DFT results

crystal; system; theory; remark; thermochemical threshold energy at 0 K [eV]
the gas-phase dissociative ionization e⁻ + SiEt3 → SiEt2⁺ + C2H5 + 2 e⁻; -; r2SCAN-D4//ωB97X-D3(BJ); not checked against measurements; 9.80
gas-phase dissociative ionization e⁻ + Ni(dmap)2 → Ni(dmap) + dmap⁺ (rearranged) + 2 e⁻; dmap: 1-dimethylamino-2-propoxo; PBE0-D3(BJ)//ωB97X-D3(BJ); not checked against measurements; 9.22
gas-phase dissociative ionization e⁻ + HfH(iPr)3 → Hf(iPr)3 + H⁺ + 2 e⁻; -; B2GP-PLYP-D3(BJ)//ωB97X-D3(BJ); not checked against measurements; 17.11
the gas-phase dissociative electron attachment e⁻ + SiH2(NEt2) → SiH(NEt2) + H⁻; -; ωB97M-V//ωB97X-D3(BJ); not checked against measurements; 1.27